Simulation summary

crystal & symmetry & case & method & remark & ¹¹⁵In isotropic hyperfine constant [MHz] & ¹¹⁵In anisotropic HF coupling A$_{aniso}$ (A∥ = A$_{iso}$ + 2A_aniso) [MHz] \\
\hline
bixbyite In2O3 & Ia-3 & Mo on In's site next to interstitial O, charge 0, spin 1/2, on the In site with 6 O at a mean 2.19 Å, about C1 symmetry, nucleus: In with 6 O at 2.09 to 2.20 Å, 3.89 Å from the atom with the most spin & PBEsol on HSE06 geometries & the isotropic part lacks core polarization & 149 & 1.58 \\